Computed values

| crystal | space group | case | functional | remark | result |
|---|---|---|---|---|---|
| 4H-SiC | - | Ni substituting for Si (Ni_Si), polytype 4H, Si h-site, defect charge -2, spin 2S = 2, no carrier-phonon scattering, orientational average | r²SCAN + T-matrix and Boltzmann transport | this method missed its lab check on dopants that give free carriers; the defect's scattering is probably a little low; leaves out scattering by the defect's spin or reorientation; rough, as it's largely extrapolated to long waves | lattice part of the thermal conductivity at 300 K with 1 × 10²¹ defects per cm³ 71.5 W/m·K |
| beta-Ga2O3 | C2/m | Se substituting for O (Se_O), 3-coordinated O site (2 octahedral Ga neighbours), q = +2, off-center Se, phonon–free-carrier scattering excluded, averaged over directions | r²SCAN + T-matrix and Boltzmann transport | this method missed its lab check on dopants that give free carriers; the defect's scattering is probably a little low | lattice thermal conductivity at 300 K for a defect concentration of 1 × 10¹⁷ cm⁻³ 18.7 W/m·K; κL at 300 K with 1 × 10¹⁸ defects/cm³ 18.6 W/m·K; lattice heat conductivity for 1 × 10¹⁹ defects per cubic centimeter at 300 K 17.8 W/m·K; 300 K lattice thermal conductivity at a defect density of 1E20 cm-3 13.2 W/m·K; lattice part of the thermal conductivity at 300 K with 1 × 10²¹ defects per cm³ 6.36 W/m·K |